Computed values

compound; space group; theory; frequency of the most intense IR-active phonon [1/cm]; IR intensity of the most intense mode [km/mol]; total integrated IR intensity [km/mol]; largest ωLO among the polar modes [1/cm]
Nb2Sr4O9; P6_3/m; r2SCAN; 644; 4750; 12251; 789